DFT results

Formula  Symmetry  Case  Method  Result
rock-salt indium phosphide  Fm-3m, #225  silicon on the phosphorus site, 1/16 substitution  PBEsol  lattice parameter a 5.467 Å; average distance from the impurity site to the 6 nearest atoms 2.790 Å; relative change in mean atomic volume 0.620 %
Al3Ba3SiGe2  R32, #155  -  PBE  lattice parameter a 7.548 Å; unit-cell edge length c 15.54 Å
Ru2Rh  Cmcm  -  PBEsol  lattice parameter a 8.077 Å; b 4.662 Å; unit-cell edge length c 4.267 Å; density ρ 12.61 g/cm³; average nearest-neighbor distance 2.637 Å; shortest nearest-neighbor distance 2.634 Å
WMo3S8  Pmm2  Re substituting for Mo (site 3 of 3), 1 in 6  PBE+D3(BJ)  lattice parameter a 3.142 Å; b 12.05 Å; unit-cell edge length c 5.443 Å; average distance from the impurity site to the 6 nearest atoms 2.397 Å; relative change in mean atomic volume -0.873 %
MoNbSe4  P-6m2, #187  -  rev-vdW-DF2  lattice parameter a 3.386 Å; unit-cell edge length c 12.67 Å
Ga2In2Se3Te  P3m1, #156  -  PBE+D3(BJ)  lattice parameter a 3.969 Å; unit-cell edge length c 16.49 Å
HfZrTiN3  P3m1  -  r2SCAN  lattice parameter a 3.158 Å; unit-cell edge length c 7.693 Å
LaBC  I4mm, #107  barium on the lanthanum site, 1/8 substitution  r2SCAN  lattice parameter a 4.099 Å; unit-cell edge length c 6.950 Å; average distance from the impurity site to the 10 nearest atoms 3.070 Å; relative change in mean atomic volume 2.279 %